{"compound": "reaction Mo((CH3)3CN)2Cl2* → Mo(CH3C(CH2)(CH3)N)((CH3)3CN)Cl2* + H* on Mo(110) precovered with 9.1 CO per nm²", "system": "1.75 nm² cell", "method": "RPBE//rev-vdW-DF2", "remark": "the surface itself rearranges; the layer rearranges into a higher form than its reference, and a lower one may exist; any barrier to entering the layer is left out", "energy of the transition state relative to the gas-phase reactant [eV]": 3.82}
{"compound": "reaction Rh(CH2CHCHCH2)(Cp)* → Rh(CH2CHCCH2)(Cp)* + H* on Rh(111) precovered with 10.2 O per nm²", "system": "1.57 nm² cell", "method": "optB88-vdW//rev-vdW-DF2", "remark": "the same calculation in rev-vdW-DF2 missed its lab check on clean surfaces' barriers; any barrier to entering the layer is left out", "energy of the transition state relative to the gas-phase reactant [eV]": -0.47}